Calculated properties

orthorhombic Hg3ZnS2Se2 [No. 35], -1% strain applied along the [100] axis / r2SCAN / elastic strain energy: 0.419 meV per atom / uniaxial stress (+ tensile, − compressive): -0.476 GPa
rhombohedral Y2Ga2Se [No. 166], under biaxial strain of +3% in the (0001) plane, other dimensions fixed / MGGAC / density of electronic states g(E) within roughly 0.2 eV on either side of the Fermi level: 0.202 states/eV per atom
orthorhombic PbCu3Te2Se2 [No. 42] / PBEsol / min. optical phonon freq. at Γ (imag. as negative): 49.29 1/cm
cubic Cs2PbF6 [No. 225] / HSE06 (remark: doubtful) / harmonic average of the effective mass of holes over crystal directions: 6.181 m_e
monoclinic CoPtIr2Ge2Si6 [No. 6], under biaxial strain of -3% in the (001) plane, other dimensions fixed / HISS+SOC / calculated bandgap: 0.00 eV
hexagonal La2PdAs2 [No. 194] / AM05 / density of electronic states g(E) within roughly 0.2 eV on either side of the Fermi level: 0.228 states/eV per atom
RuN3O3Cl [P63mc] / LAK (remark: doubtful: it includes the strain energy of another functional's geometry) / heat of formation: -0.20 eV/atom
SnGeSe2 [R-3m], +1% uniaxial strain along [11-20] / PBEsol / cell volume per atom: 23.9 Å³ per atom
Pt3Ge [P63/mmc] / HSE06 / calculated bandgap: 0.00 eV
MnCo2Sn [Fm-3m], +1% uniaxial strain along [110] / r2SCAN / calculated bandgap: 0.00 eV
tetragonal Pt4Cu3Sn [No. 139] / r2SCAN / density of electronic states g(E) within roughly 0.2 eV on either side of the Fermi level: 0.322 states/eV per atom
orthorhombic ZrNbZn6 [No. 38] / HSE06 (remark: doubtful: it includes the strain energy of another functional's geometry) / heat of formation: -0.21 eV/atom
orthorhombic Hf4CoCu3 [No. 25] / BLYP / density of electronic states g(E) within roughly 0.2 eV on either side of the Fermi level: 0.932 states/eV per atom
Au3AgIn3Sb2 [I-4m2], -1% biaxial strain in the (110) plane / PBEsol / cell volume per atom: 23.4 Å³ per atom
tetragonal BeCAs2 [No. 122] / r2SCAN / D_calc: 4.641 g/cc / nearest-neighbor distance averaged over all atoms: 2.067 Å / a: 8.425 Å / c lattice constant: 6.890 Å / average distance from the As site to the atoms in its nearest-neighbour shell: 2.040 Å
CoPt2Pd [P4/mmm], spins up-down-up-down / PBEsol / nearest-neighbor distance averaged over all atoms: 2.622 Å